Q: What does r²SCAN give for Ti3B in P2_1/m, No. 11?
A: The volume is 14.0 Å3/atom.

Q: What does r²SCAN give for NbC6 in P6/mmm, No. 191?
A: The volume is 9.0 Å3/atom.

Task: estimate the r2SCAN+rVV10 result for CuAg2P in Cmmm.
Answer: density 7.58 g cm⁻³, energy above the convex hull of competing phases 76 meV per atom, cohesive energy (E_coh) 3.50 eV/atom and DOS at the Fermi level 0.36 per eV per atom

Q: What does r2SCAN+rVV10 give for BaCrAs in P4/nmm, No. 129?
A: The volume is 25.5 Å3/atom.

Task: estimate the r²SCAN result for the (11-22) surface of ZnGaAlAs2S in P3m1, No. 156.
Answer: surface energy per unit area 0.87 J/m2

Q: What does r²SCAN give for Zr2VCrAs2 in Pmc2_1, No. 26?
A: The bulk modulus K is 135 GPa.

Q: What does r2SCAN+U give for CoMnO2(BO3) in P2_1/c, No. 14?
A: The volume is 8.4 Å3/atom.

Task: estimate the HSE result for Zn2GeSe4 in I-4.
Answer: volume 24.2 Å3/atom

Q: What does r2SCAN+rVV10 give for Ta2O5(CO2) in P2_1/c, No. 14?
A: The volume is 12.5 Å3/atom.

Q: What does r²SCAN give for Be3WN4 in P6_3mc, No. 186?
A: The shear modulus of elasticity is 117 GPa and the modulus of elasticity is 293 GPa.

Q: What does GGA-PBEsol give for the (100) surface of ScTi14FeC15H in I-4m2?
A: The surface energy per unit area is 1.82 J/m2.

Task: estimate the r²SCAN result for Ni2Pd4CuAu in P4/mmm, No. 123.
Answer: largest atomic magnetic moment 0.93 μB, volume magnetization μ0M 0.27 T, Fermi-level spin polarization magnitude 59 % and energy of the lowest non-ferromagnetic order relative to the ferromagnetic state 8 meV per magnetic atom

Q: What does r²SCAN give for Z-phase CrNbN?
A: The density is 7.78 g cm⁻³, the cohesive energy (E_coh) is 5.73 eV/atom and the DOS at the Fermi level is 0.406 per eV per atom.

Q: What does r²SCAN give for Ba2Ca3O5 in R-3m?
A: The magnetic moment is 0.00 μB/atom.

Task: estimate the AFQMC on cohesion (against r2SCAN) result for ZrNbN3 in R3c.
Answer: auxiliary-field quantum Monte Carlo correction to the cohesive energy 0.23 eV/atom

Task: estimate the r²SCAN result for LaMn4C4 in Cm, No. 8.
Answer: magnetic moment 0.67 μB/atom

Task: estimate the r²SCAN result for In2Sn3Si2 in P1.
Answer: ΔEf 0.06 eV/atom

Q: What does r2SCAN+rVV10 give for Ag2TaXeF11 in Cm, No. 8?
A: The magnetic moment is 0.00 μB/atom.

Q: What does r2SCAN+rVV10 give for AlSe in P6_3/mmc, No. 194?
A: The density is 3.51 g cm⁻³ and the cohesive energy (E_coh) is 4.04 eV/atom.

Task: estimate the r2SCAN+U+rVV10 result for LiCu4Mg27O32 in Pm-3m, No. 221.
Answer: density 4.03 g cm⁻³

In the lab, NaSbO3 (R-3) shows a density of 4.8 g/cm³ (powder, commercial grade, about 95% pure).
Task: estimate the r²SCAN result for ilmenite NaSbO3.
Answer: density 4.94 g cm⁻³, energy above the convex hull of competing phases -86 meV per atom and cohesive energy (E_coh) 4.22 eV/atom

Task: estimate the r²SCAN result for Pa2Sn4O9 in P1.
Answer: ΔEf -2.46 eV/atom

Q: What does r²SCAN give for Ga8PbAs6Te in F-43m, No. 216?
A: The bulk modulus K is 60 GPa.

Task: estimate the r2SCAN+U result for manganotapiolite (MnTa2O6).
Answer: largest atomic magnetic moment 4.20 μB, volume magnetization μ0M 0.00 T and energy of the lowest non-ferromagnetic order relative to the ferromagnetic state -5 meV per magnetic atom